[r2SCAN on r2SCAN+rVV10 geometries] bare (110) face of RuAl, intact adsorbed BuSH, coverage 1.00 × 10¹⁴ cm⁻² (remark: at best metastable, as a reacted form is lower): Φ (with adsorbate) = 3.63 eV
[r2SCAN on r2SCAN+rVV10 geometries] Mo(110) slab with a p(2×1) array of O adatoms in threefold-coordinated hollows (½ monolayer), intact adsorbed H2O2, coverage 0.89 × 10¹⁴ cm⁻² (remark: at best metastable, as a reacted form is lower): Φ (with adsorbate) = 4.56 eV
[r2SCAN on r2SCAN+rVV10 geometries] clean NiSi(010) (Pnma setting, b the shortest axis), reacted BCl3 (split into BCl2 (on Ni and Si) and Cl (on Si)), coverage 0.89 × 10¹⁴ cm⁻² (remark: the thin slab distorts; the surface is metastable, as it has a lower form; other products may be lower): Φ (with adsorbate) = 5.35 eV
[r2SCAN on r2SCAN+rVV10 geometries] pristine Ru(0001), reacted SiHMe3 (split into C3H9Si (on Ru) and H (on Ru)), coverage 0.99 × 10¹⁴ cm⁻² (remark: other products may be lower): Φ (with adsorbate) = 4.29 eV
[r2SCAN on r2SCAN+rVV10 geometries] pristine W(110), intact adsorbed pyrrole, coverage 0.88 × 10¹⁴ cm⁻²: Φ (with adsorbate) = 3.85 eV
[r2SCAN on r2SCAN+rVV10 geometries] pristine Al(111), intact adsorbed MoO2Cl2, coverage 0.91 × 10¹⁴ cm⁻² (remark: partly dissociated, with a bond stretched by over 18%; at best metastable, as a reacted form is lower): Φ (with adsorbate) = 4.76 eV
[r2SCAN on r2SCAN+rVV10 geometries] bare Cu(111), intact adsorbed Si(nPr)(OMe)3, coverage 0.67 per nm²: Φ (with adsorbate) = 3.89 eV
[r2SCAN on r2SCAN+rVV10 geometries] pristine Co(0001), intact adsorbed hexafluorobutadiene, coverage 1.19 × 10¹⁴ cm⁻²: Φ (with adsorbate) = 5.24 eV
[r2SCAN on r2SCAN+rVV10 geometries] pristine Ir(111), intact adsorbed NF3, coverage 0.98 × 10¹⁴ cm⁻² (remark: at best metastable, as a reacted form is lower): Φ (with adsorbate) = 5.31 eV
[r2SCAN on r2SCAN+rVV10 geometries] bare (110) face of NiAl, intact adsorbed CF, coverage 1.08 × 10¹⁴ cm⁻² (remark: at best metastable, as a reacted form is lower): Φ (with adsorbate) = 5.04 eV
[r2SCAN on r2SCAN+rVV10 geometries] pristine CoSi2(111) terminated by a complete Si–Co–Si triple layer, reacted SiH4 (split into SiH3 (on Co) and H (on Co and Si)), coverage 0.91 × 10¹⁴ cm⁻² (remark: other products may be lower): Φ (with adsorbate) = 5.34 eV
[r2SCAN on r2SCAN+rVV10 geometries] bare (100) face of TiN, intact adsorbed acetylacetone (enol), coverage 0.86 × 10¹⁴ cm⁻²: Φ (with adsorbate) = 3.14 eV
[r2SCAN on r2SCAN+rVV10 geometries] pristine (001) facet of C54-type TiSi2, intact adsorbed SiH2(NEt2)2, coverage 0.64 × 10¹⁴ cm⁻² (remark: the thin slab distorts; the surface is metastable, as it has a lower form; partly dissociated, with a bond stretched by over 18%): Φ (with adsorbate) = 3.40 eV
[r2SCAN on r2SCAN+rVV10 geometries] pristine Rh(111), reacted WCl6 (split into Cl5W (on Rh) and Cl (on Rh)), coverage 1.01 × 10¹⁴ cm⁻² (remark: other products may be lower): Φ (with adsorbate) = 5.58 eV